DD-PBE0 on HSE06 geometries predicts that Al incorporated on the Si sublattice (Al_Si) in zircon (ZrSiO4) (charge 0, spin 1/2, about Cs symmetry, nucleus: Zr with 8 O at 2.10 to 2.36 Å, 2.36 Å from the atom with the most spin) (remark: a lower, rearranged state exists; the isotropic part is numerically unsure by about 3 MHz; the isotropic part lacks core polarization) has an isotropic ⁹¹Zr hyperfine coupling a of 6.14 MHz. r2SCAN+rVV10 predicts that a shorted MIM capacitor with a wurtzite Al0.67Sc0.33N(0001) dielectric and Pt(111) electrodes (8 cation planes thick, ordered alloy with zigzag chains of the rarer cation, fcc Pt strained to fit the film, abrupt single-domain model, with Mo in place of the metal of the electrode's first plane at its top interface, at the top electrode) (remark: this method missed its lab check; an electrode reconstructed; includes any change in the interface's bonding) has a change in the electron barrier on polarization switching (pointing away from the electrode minus toward it) of -0.70 eV and an effective screening length of -0.028 Å. HSE06 predicts that Mg on C's site next to interstitial H in C (space group Fd-3m) (charge +1, spin 1, about C3v symmetry, nucleus: C with 4 C at 1.50 to 1.55 Å, 2.34 Å from the atom with the most spin, mean of 3 alike) has a principal ¹³C hyperfine value (smallest in size) of 5.89 MHz, a principal ¹³C hyperfine value (middle in size) of 6.08 MHz, a principal ¹³C hyperfine value (largest in size) of 11.5 MHz and a core-polarization part of the isotropic ¹³C hyperfine coupling of -1.71 MHz. PBEsol gives the polar Pca2₁ phase of HfO2 with 6.25 cat.% Sc and compensating vacancies on 1.56% of O sites (in-plane cell vectors of the polar phase's (001) plane scaled by +3% biaxial strain, own orientation of lowest energy, one special quasi-random Hf30Sc2O63 cell) (remark: not checked against measurements) a shortest edge of the pseudocubic cell of 4.929 Å, a middle edge of the pseudocubic cell of 5.168 Å and a longest edge of the pseudocubic cell of 5.378 Å. rev-vdW-DF2 gives the band of the symmetric Ir-O stretch of OH bonded to two Ir (one mode per cell) at the reacting site after the step H2O → OH* + H* (H2O dissociates at a bond to H) on clean (111) surface of iridium (cell covering 1.0 square nanometres) (remark: the product may have lower forms) a mean length of the stretching bonds of 2.155 Å. PBE0-D3(BJ)//ωB97X-D3(BJ) gives the gas-phase dissociative ionization e⁻ + Cu(nacnac)(N2) → Cu(nacnac) + N2⁺ + 2 e⁻ (nacnac: N,N'-dimethyl-2,4-pentanediiminato) (remark: not checked against measurements) a thermochemical threshold energy at 0 K of 16.36 eV. r2SCAN + T-matrix and Boltzmann transport predicts that Ta on C's site in 4H-SiC (space group P63mc) (4H polytype, quasi-cubic (k) C site, charge +3, Ta relaxed off the site, like an interstitial beside a vacancy, no free-carrier scattering, 1e20 defects/cm³) (remark: this method missed its lab check on dopants that give free carriers) has a mean phonon-defect scattering rate from the mass change alone (2 THz) of 4.1 ns⁻¹, a mean phonon-defect scattering rate from the mass change alone (3 THz) of 49 ns⁻¹, a mean phonon-defect scattering rate from the mass change alone (4 THz) of 670 ns⁻¹, a mean phonon-defect scattering rate from the mass change alone (6 THz) of 150 ns⁻¹, a mean phonon-defect scattering rate from the mass change alone (8 THz) of 64 ns⁻¹ and a mean phonon-defect scattering rate from the mass change alone (12 THz) of 80 ns⁻¹. DD-r2SCAN gives Ta incorporated on the Al sublattice (Ta_Al) in AlN (aluminium nitride) (total magnetization (μB): 1 for q = +1, 2 for q = 0) (remark: the carrier changes its orbital on the way; such barriers missed their lab check, and real ones can be far lower) a classical capture barrier from the configuration-coordinate curves (electron capture at charge +1) of 0.68 eV and a Marcus capture barrier (electron capture at charge +1) of 0.54 eV. HSE06-D3(BJ)//r2SCAN+rVV10 gives the etch reaction CuCl2(s) + 2 H(Me2amd)(g) → Cu(Me2amd)2(g) + 2 HCl(g) (Me2amd = N,N'-dimethylacetamidinate) of CuCl2 bulk (space group C2/m) (remark: only r2SCAN+rVV10 has a lab check's verdict) an overall reaction energy per atom removed of 2.64 eV. RPBE on rescaled r2SCAN geometries predicts that F_i diffusion in Re (rhenium) (space group No. 194) (remark: not checked against measurements; reaching this path from the most stable site may cost more) has a migration barrier for diffusion along [001] (without zero-point energy) of 0.81 eV and a migration barrier for diffusion along [001] (with zero-point energy from r2SCAN) of 0.77 eV. r2SCAN+rVV10 predicts that one Re atom on free-standing monolayer 1H-MoTe2 with one Mo vacancy (remark: not checked against measurements; a trap on the path costs more to leave; leaving the opening costs more) has a barrier to pass through the sheet from where it lands of 0.45 eV. HSE06 gives Re incorporated on the Zn sublattice (Re_Zn) in MgZnO2 (space group No. 26) (ordered alloy) a distance from the Re atom to its nearest neighbour, O (charge +1) of 1.95 Å, a displacement of the Re atom from the lattice site (charge +1) of 0.42 Å, a distance from the Re atom to its nearest neighbour, O (charge 0) of 1.84 Å and a displacement of the Re atom from the lattice site (charge 0) of 0.48 Å.